DFT results

Hf2Pt2Se5Te3 [Pm], neutral F interstitial, 24-atom cell by rVV10 => near-Fermi-level density of states (DOS, window half-width ≈ 0.4 eV) 0.263 states/eV per atom
Ca<sub>3</sub>Pt<sub>8</sub>In [#8], Sc substituting for Ca (Sc<sub>Ca</sub>) (next to 4 Ca and 12 Pt), 1 in every 9 substituted by HSEsol => near-Fermi-level density of states (DOS, window half-width ≈ 0.4 eV) 0.383 states/eV per atom
Ca2PtPd3Al4 [P-4m2] by r²SCAN => near-Fermi-level density of states (DOS, window half-width ≈ 0.4 eV) 0.450 states/eV per atom
NbWSnS<sub>6</sub>, atomically thin sheet by r²SCAN => near-Fermi-level density of states (DOS, window half-width ≈ 0.4 eV) 0.284 states/eV per atom
Ru<sub>2</sub>CuAl<sub>3</sub> [#129] by PBEsol => near-Fermi-level density of states (DOS, window half-width ≈ 0.4 eV) 0.345 states/eV per atom
Zr<sub>4</sub>RuRh [#123] by HSE12s => near-Fermi-level density of states (DOS, window half-width ≈ 0.4 eV) 0.640 states/eV per atom
Ti<sub>6</sub>BSb<sub>2</sub> [#189], Hf substituting for Ti (Hf<sub>Ti</sub>) (14-fold site), 1 in every 18 substituted by HSE06 => near-Fermi-level density of states (DOS, window half-width ≈ 0.4 eV) 0.323 states/eV per atom
MoGa<sub>5</sub> [#15], Sn substituting for Ga (Sn<sub>Ga</sub>) (10-fold site), 1 in every 30 substituted by HISS => near-Fermi-level density of states (DOS, window half-width ≈ 0.4 eV) 0.226 states/eV per atom
AgCu<sub>2</sub>O<sub>4</sub> [#15], Cd substituting for Cu (Cd<sub>Cu</sub>), 1 in every 8 substituted by PBEsol => near-Fermi-level density of states (DOS, window half-width ≈ 0.4 eV) 0.406 states/eV per atom
UAsTe [#129], Se substituting for Te (Se<sub>Te</sub>), 1 in every 8 substituted by PBEsol => near-Fermi-level density of states (DOS, window half-width ≈ 0.4 eV) 2.148 states/eV per atom, DOS spin polarization near E<sub>F</sub> 83.11 %, M<sub>tot</sub> per cell 18.4 μB, maximum local spin moment 2.080 μB
Y3Co2Sn3 [P-1] by AM05 => near-Fermi-level density of states (DOS, window half-width ≈ 0.4 eV) 0.698 states/eV per atom
HfIr2Zn [Fm-3m] by vdW-DF3-opt2 (remark: doubtful) => near-Fermi-level density of states (DOS, window half-width ≈ 0.4 eV) 0.189 states/eV per atom
BaPdSiGe2 [I4mm], Sn substituting for Ge, 1 in 10 by r²SCAN => near-Fermi-level density of states (DOS, window half-width ≈ 0.4 eV) 0.337 states/eV per atom
Pt<sub>9</sub>Sn<sub>2</sub>Bi [#123] by OFR2 => near-Fermi-level density of states (DOS, window half-width ≈ 0.4 eV) 0.504 states/eV per atom
ordered Ba<sub>0.5</sub>Sr<sub>0.5</sub>Mg<sub>2</sub> [#216] by rMS-RPBEl => near-Fermi-level density of states (DOS, window half-width ≈ 0.4 eV) 0.802 states/eV per atom
Sr<sub>2</sub>Pd<sub>4</sub>GeAs<sub>3</sub> [#21], Ba substituting for Sr (Ba<sub>Sr</sub>), 1 in every 6 substituted by HSE06 => near-Fermi-level density of states (DOS, window half-width ≈ 0.4 eV) 0.414 states/eV per atom
L12 VIr<sub>3</sub>, As substituting for Ir (As<sub>Ir</sub>), 16.7% As doping by AM05 => near-Fermi-level density of states (DOS, window half-width ≈ 0.4 eV) 0.878 states/eV per atom, DOS spin polarization near E<sub>F</sub> 27.35 %, M<sub>tot</sub> per cell 1.136 μB, maximum local spin moment 0.545 μB
Zn<sub>3</sub>CuO<sub>4</sub> [#221] by LDA+U => near-Fermi-level density of states (DOS, window half-width ≈ 0.4 eV) 0.216 states/eV per atom
Pt<sub>5</sub>PdCu<sub>6</sub> [#10], Co substituting for Pt (Co<sub>Pt</sub>) (next to 8 Cu and 4 Pt), 1 in every 10 substituted by GAM => near-Fermi-level density of states (DOS, window half-width ≈ 0.4 eV) 0.869 states/eV per atom, DOS spin polarization near E<sub>F</sub> -23.40 %, M<sub>tot</sub> per cell 2.704 μB, maximum local spin moment 2.072 μB
Co<sub>2</sub>AlSi<sub>2</sub> [#164], Re substituting for Co (Re<sub>Co</sub>), 1 in every 12 substituted by HSE06 => near-Fermi-level density of states (DOS, window half-width ≈ 0.4 eV) 0.274 states/eV per atom
CsRbLiCdF<sub>6</sub> [#216] by WC => near-Fermi-level density of states (DOS, window half-width ≈ 0.4 eV) 0.806 states/eV per atom
Y<sub>4</sub>RuPt<sub>3</sub> [#123] by r²SCAN => near-Fermi-level density of states (DOS, window half-width ≈ 0.4 eV) 0.416 states/eV per atom
ordered Si<sub>0.5</sub>Sn<sub>0.375</sub>Ge<sub>0.125</sub> [#215], As substituting for Ge (As<sub>Ge</sub>), 1 in every 4 substituted by r²SCAN => near-Fermi-level density of states (DOS, window half-width ≈ 0.4 eV) 0.161 states/eV per atom
Ta<sub>3</sub>Mn [#123] by HSE06 => near-Fermi-level density of states (DOS, window half-width ≈ 0.4 eV) 0.516 states/eV per atom